Within r2SCAN+rVV10, K<sub>3</sub>HBr<sub>2</sub> in P-3m1 is found to have a density of 2.48 g/cm³, an energy above competing phases of 24 meV/atom and a cohesive energy of 2.74 eV/atom.

Within DFT-r2SCAN, MgNiO<sub>3</sub> in R-3 is found to have a density of 4.68 g/cm³, an energy above competing phases of 16 meV/atom and a cohesive energy of 4.72 eV/atom.